compound & symmetry & theory & formation energy from the elements [eV/atom] \\
\hline
RbTlIrCl6 & P312 & r2SCAN+rVV10 & -1.16 \\
AgGaCr$_{2}$O$_{8}$ & P$\bar{3}$ & r2SCAN meta-GGA & -1.61 \\
Ti$_{2}$Mn$_{3}$Ge & R$\bar{3}$m & r2SCAN meta-GGA & -0.27 \\
TlMnSbTe$_{3}$ & P2$_{1}$/m & r2SCAN+rVV10 & -0.34 \\
LiMn$_{2}$O$_{2}$(SO$_{4}$)$_{2}$ & P1 & r2SCAN+U & -1.73 \\
K$_{2}$TaO$_{3}$F & I4mm & r2SCAN meta-GGA & -2.92 \\
Y$_{3}$Pt$_{4}$Ge$_{6}$ & P2$_{1}$/m & r2SCAN meta-GGA & -0.94 \\
Rh5In7 & I4mm & r2SCAN meta-GGA & -0.39 \\
ZrSiSb & P4/nmm & r2SCAN meta-GGA & -0.63 \\
SrRuO4F & C2/m & r2SCAN meta-GGA & -1.84 \\
Ag$_{3}$ReBr$_{8}$ & C222 & r2SCAN+rVV10 & -0.39 \\
NbZn$_{5}$ & Cmmm & r2SCAN meta-GGA & -0.10 \\
Ca$_{2}$AuSb & Amm2 & r2SCAN+rVV10 & -0.98 \\
Y3SnS6 & Cmc21 & r2SCAN meta-GGA & -1.86 \\
Pa$_{2}$CI$_{2}$ & P$\bar{3}$m1 & r2SCAN+rVV10 & -0.82 \\
FrNa$_{2}$BS$_{3}$ & Pmmn & r2SCAN+rVV10 & -1.17 \\
Sr$_{2}$Rh & Fm$\bar{3}$m & r2SCAN meta-GGA & -0.11 \\
Tl2CuAsO4 & P21 & r2SCAN meta-GGA & -1.07 \\
full-Heusler Fe$_{2}$CrSi & - & r2SCAN meta-GGA & -0.07 \\
La$_{2}$MnRh$_{2}$ & Immm & r2SCAN meta-GGA & -0.61 \\
LaCo$_{3}$ & R$\bar{3}$m & r2SCAN meta-GGA & -0.04 \\
BiN$_{3}$S$_{4}$Cl$_{4}$ & P$\bar{1}$ & r2SCAN+rVV10 & -0.23 \\
Gd$_{3}$AgSiS$_{7}$ & P6$_{3}$ & r2SCAN meta-GGA & -1.70 \\
CaZrNi$_{2}$As$_{2}$ & P6$_{3}$/mmc & r2SCAN meta-GGA & -0.96 \\
C$_{24}$H$_{24}$N$_{2}$O$_{2}$ & P$\bar{1}$ & r2SCAN+rVV10 & -0.13 \\
Cs$_{8}$PI$_{5}$ & I$\bar{4}$ & r2SCAN+rVV10 & -1.38 \\
Tl4OSe & P21/m & r2SCAN+rVV10 & -0.50 \\
PrYbSe$_{3}$ & Cmcm & r2SCAN+rVV10 & -2.07 \\
LaIrGa & Pnma & r2SCAN meta-GGA & -0.85 \\
YCu$_{2}$Ga$_{5}$ & Immm & r2SCAN meta-GGA & -0.30 \\
Sr$_{2}$YVO$_{6}$ & C2/m & r2SCAN meta-GGA & -3.18 \\
Sc$_{3}$ZnAl & Cmcm & r2SCAN meta-GGA & -0.35 \\